formula  space group  functional  remark  ΔH$_{mix}$ relative to Li$_2$YSbTe$_4$ (P2/m) and Li$_2$YSbSe$_4$ (P2/m) [meV/atom]
Li$_2$YSbTe$_2$Se$_2$  P2/m  WC  doubtful: it includes the strain energy of another functional's geometry  45.50